DFT results

Within LDA, ordered ZrIrAl<sub>1.5</sub>Ga<sub>0.5</sub> in Cm is found to have an average DOS within approximately ±0.2 eV of the Fermi level of 0.502 states/eV per atom.
Within HSE06, Ta<sub>2</sub>In<sub>3</sub> in P4/m is found to have a calculated E<sub>gap</sub> of 0.0 eV.
Within TASK, K2AlGaS4 in C2 (on the lattice of Rb2AlGaS4) is found to have an electron effective mass m* of 2.28 m₀.
Within TM, YZr<sub>2</sub>Au<sub>4</sub>Zn in R-3m is found to have an average DOS within approximately ±0.2 eV of the Fermi level of 0.721 states/eV per atom.
HgGe<sub>2</sub>SnS<sub>4</sub> in Cmmm was studied in PET-OMat-S (machine-learned potential), where its cell volume per atom equals 22 Å³ per atom.
Ba<sub>4</sub>PtP in P2/m was studied in HSE06, where its calculated E<sub>gap</sub> equals 0.0 eV.
BaSrCuP<sub>2</sub> in Cmc2<sub>1</sub> was studied in r²SCAN, where its average DOS within approximately ±0.2 eV of the Fermi level equals 0.572 states/eV per atom.
Within PBEsol, ordered W<sub>0.5</sub>Mo<sub>0.5</sub>Co<sub>4</sub>Al in P3m1 is found to have a volumetric mass density of 9.696 g/cm3, a mean nearest-neighbor separation of 2.401 Å, a lattice parameter a of 4.618 Å, a unit-cell parameter c of 7.467 Å and a ⟨d<sub>NN</sub>⟩ (W site, 16-fold coordination) of 2.736 Å.
Within GW (G₀W₀@PBE), ordered Mg<sub>0.5</sub>Zn<sub>0.5</sub>Se in P3m1 is found to have a calculated minimum direct band gap of 2.882 eV.
Cs<sub>2</sub>SrTe<sub>2</sub>O<sub>8</sub> in R-3m was studied in HSE06, where its ΔE<sub>f</sub> equals -1.6 eV per atom.
Within rVV10, C<sub>5</sub>H<sub>5</sub>NTe<sub>3</sub> in P-1 ((001)-plane biaxial strain: +1.2%) is found to have a calculated minimum direct band gap of 0.267 eV.
Sc<sub>4</sub>TiSe<sub>3</sub> in Cmmm was studied in LDA (remark: not the ground state), where its total magnetic moment per atom equals 0.4 μ_B/atom.
Hf<sub>3</sub>PtS<sub>7</sub>Se in P3m1 was studied in r2SCAN+D3(BJ), where its cell volume per atom equals 22 Å³ per atom.
A free-standing 2D crystal of ordered SnS<sub>0.5</sub>Se<sub>0.5</sub> was studied in LDA, where its conduction band minimum below the vacuum level equals 3.6 eV.
Within GW (G₀W₀@PBE), ordered MgS<sub>0.25</sub>Se<sub>0.75</sub> in Pmm2 is found to have a calculated minimum direct band gap of 4.194 eV.
Within r²SCAN, PbSn<sub>4</sub>Te<sub>5</sub> in C2/m is found to have a ⟨d<sub>NN</sub>⟩ (Te site, 6-fold coordination) of 3.203 Å.